Calculated properties

When polar orthorhombic (Pca21) Hf0.5Zr0.5O2 with Sc on 12.5% of the cation sites and compensating vacancies on 3.12% of the O sites ((111) film at 0% biaxial strain, one quasi-random Hf14Zr14Sc4O62 cell, single domain, axis 1 the long one and 3 along the polarization as counted from fluorite) is calculated with r2SCAN meta-GGA (remark: not checked against measurements), the stiffness matrix element C11 is 321 GPa, the stiffness matrix element C22 is 390 GPa, the stiffness matrix element C33 is 401 GPa, the stiffness matrix element C23 is 129 GPa, the stiffness matrix element C13 is 98 GPa and the stiffness matrix element C12 is 129 GPa.
We ran TASK on a near-interface carbon interstitial in SiO₂/4H-SiC(11̄00) (1.1 Å into the amorphous SiO2 from interface 1, bonded to 1 C + 1 O at charge +2, bonded to 1 O + 2 Si at charge -2) (remark: one site in one model; includes a wider rearrangement of the stack; the defect moves or rebonds away from this site; the same calculation in HSE06 missed its lab check) and found that its defect effective U parameter centered on charge state +1 is 0.27 eV and its defect effective U parameter centered on charge state -1 is 0.79 eV.
When the reaction O-H* + Sb(OEt)3 → O-Sb(OEt)2* + EtOH (first ligand exchange) on silanol-terminated SiO₂(101) in the α-cristobalite structure, αOH = 4.9 OH/nm² (single silanols only) (cell cross-section 1.63 nm² parallel to the surface) is calculated with ωB97M-V//r²SCAN+rVV10 with a CCSD(T) cluster correction (remark: not checked against measurements), the adsorption energy of the reactant before it reacts (negative values mean binding) is -1.31 eV, the E(separated products) − E(separated reactants) is -0.78 eV, the energy of reaction from isolated reactants to adsorbed products, before any product desorbs is -1.60 eV and the product desorption energy is 0.82 eV.
We ran HSE06 on r²SCAN geometries on an O atom (bonded to 2 In and 1 Zn at 1.85 to 2.10 Å) in low-density amorphous InGaZnO₄ (5.53 g/cm³) (melt-quench model no. 2, without defects) (remark: such values missed their lab check; a learned potential made the glass) and found that its ¹⁷O quadrupolar coupling constant C_Q is 4.17 MHz.
We ran HSE06 hybrid DFT on the Cᵢ defect in c-Si (ground-state configuration in each charge state) and found that its lowest of the three principal elastic dipole components, charge -1, Fermi level pinned to the VBM (positive = lattice dilation) is -6.5 eV, its second-largest principal value of the elastic dipole tensor Pij at q = -1 with the Fermi level at the valence band edge (positive sign for expansion) is 2.5 eV and its largest principal elastic dipole component, q = -1, Fermi level referenced to and set at the VBM (positive sign for lattice dilation) is 14.9 eV.
When the Br_N defect in α-N₄Si₃ (P31c) (6c Wyckoff site, 3 Si neighbors, mean distance 1.73 Å) is calculated with r²SCAN with HSE06 band edges (remark: the host's gap may be too narrow), the trap level Et − Ev (2+/0) is 3.02 eV, the trap depth Ec − Et (2+/0) is 3.12 eV, the trap level Et − Ev (0/-) is 3.63 eV, the trap depth Ec − Et (0/-) is 2.50 eV, the trap level Et − Ev (-/2-) is 3.99 eV and the trap depth Ec − Et (-/2-) is 2.14 eV.
We ran RPBE on r²SCAN geometries on Ru migration by the vacancy mechanism in W (Pm-3n) (on W's site, paired with a vacancy of W) (remark: not checked against measurements) and found that its activation energy for migration in three dimensions is 3.00 eV, its highest saddle-point energy for solute jumps, relative to the most stable solute–vacancy pair is 2.94 eV and its Eb(solute–vacancy), with Eb > 0 for attraction is 0.19 eV.
When the Liᵢ defect in NZr (Fm3̄m) is calculated with RPBE on r²SCAN geometries (remark: not checked against measurements), the E_sol(Li) vs. bulk Li is 4.06 eV.
When the gas-phase reaction C6H5NH2 + Si(CH3)(OSiH3)3 → CH4 + Si(OSiH3)3(NHC6H5) (second reactant: a molecular model of a methyl; surface modeled: a low-k organosilicate) is calculated with r²SCAN-D4//ωB97X-D3(BJ) (remark: not checked against measurements), the enthalpy of reaction at 298 K is -72.0 kJ/mol.
When an adlayer of MeCp on Pt(111) (1.29 nm² cell) is calculated with optB88-vdW//rev-vdW-DF2 (remark: not checked against measurements), the adlayer formation energy per adsorbate at 0.8/nm², with gaseous CH₄ and H₂ as reference states is 4.45 eV, the adlayer formation energy per adsorbate at 1.6/nm², with gaseous CH₄ and H₂ as reference states is 4.61 eV, the adlayer formation energy per adsorbate at 2.3/nm², with gaseous CH₄ and H₂ as reference states is 4.69 eV and the adlayer formation energy per adsorbate at 3.1/nm², with gaseous CH₄ and H₂ as reference states is 5.06 eV.
When the reaction Mo(C6H6)2(g) + 3 NH3(g) → Mo(s) + 9/2 C2H4(g) + 3 HCN(g) is calculated with ωB97M(2) with measured sublimation enthalpies (remark: the same calculation in ωB97M-V missed its lab check), the reaction enthalpy at 298 K is 5.13 eV.
We ran HSE06 hybrid DFT on the Asᵢ defect in ordered Hf₀.₅Zr₀.₅O₂ (Cmmm) (atoms exchanged with reservoirs of the pure elements) (remark: a lower state may be missing; not checked against measurements) and found that its defect formation energy at the valence band maximum (q = -1) is 9.60 eV, its defect formation energy at the valence band maximum (q = -3) is 17.40 eV, its defect formation energy at the valence band maximum (q = -4) is 22.31 eV and its defect formation energy at the valence band maximum (q = -5) is 27.34 eV.